| formula | symmetry | system | functional | remark | result |
|---|---|---|---|---|---|
| Ru2ZrBa3O9 | P63/mmc | substitutional antimony on the ruthenium site (SbRu), 1 of 4 replaced | r2SCAN+D3(BJ) | - | DOS near E_F (about ±0.4 eV) 0.410 states/eV per atom |
| Ni2Pd4Ge2Si | Amm2 | substitutional gold on the palladium site (AuPd) (site 1 of 3), 1 of 16 replaced | r2SCAN-L | - | DOS near E_F (about ±0.4 eV) 0.254 states/eV per atom |
| SnSi3 | P3m1 | neutral silicon vacancy (VSi) (site 4 of 9), supercell of 36 atoms | HSE12 | - | DOS near E_F (about ±0.4 eV) 0.170 states/eV per atom |
| Au3In4Sn2 | P-3m1 | - | hybrid DFT (HSE06) | - | DOS near E_F (about ±0.4 eV) 0.306 states/eV per atom |
| Ir2CoFe13 | P4/mmm | - | DFT (r2SCAN) | - | DOS near E_F (about ±0.4 eV) 0.559 states/eV per atom; spin polarization near E_F -32.96 %; G_H 92.71 GPa; polycrystalline Young's modulus (Hill) 241.4 GPa; C11 287.5 GPa; C12 164.9 GPa |
| Pd3BaGe | Imma | substitutional silicon on the germanium site (SiGe), 1 of 6 replaced | r2SCAN+rVV10 | - | DOS near E_F (about ±0.4 eV) 0.394 states/eV per atom |
| In8N4P2SbAs | P1 | - | SOGGA | - | DOS near E_F (about ±0.4 eV) 0.188 states/eV per atom |
| Cu3Nb2O8 | P-1 | As substituting for Nb, 1 in 4 | DFT (r2SCAN) | not the ground state | DOS near E_F (about ±0.4 eV) 0.049 states/eV per atom; spin polarization near E_F -14.42 %; total magnetic moment per cell 5.999 μ_B; largest local spin magnetic moment μ_spin 0.661 μ_B |
| Cu2Ti | P63/mmc | substitutional iron on the copper site (FeCu) (site 1 of 2), 1 of 24 replaced | DFT (r2SCAN) | - | DOS near E_F (about ±0.4 eV) 0.795 states/eV per atom; spin polarization near E_F 14.38 %; total magnetic moment per cell 22.65 μ_B; largest local spin magnetic moment μ_spin 2.859 μ_B |
| GdPd2Si2 | Fmmm | - | DFT (PBEsol) | - | DOS near E_F (about ±0.4 eV) 0.581 states/eV per atom; spin polarization near E_F -14.83 %; G_H 58.75 GPa; polycrystalline Young's modulus (Hill) 154.8 GPa; largest local spin magnetic moment μ_spin 7.004 μ_B; isotropic Poisson ratio (VRH) 0.317 |
| Au11PtSr | P-1 | neutral gold vacancy (VAu) (site 2 of 7), supercell of 26 atoms | vdW-DF3-opt1 | - | DOS near E_F (about ±0.4 eV) 0.334 states/eV per atom |
| TiRh2Sn | I4/mmm | neutral Rh vacancy, 32-atom cell | r2SCAN+SOC | doubtful: the average over energy may be far from the value at the Fermi level itself, and can even change the other way | DOS near E_F (about ±0.4 eV) 0.430 states/eV per atom |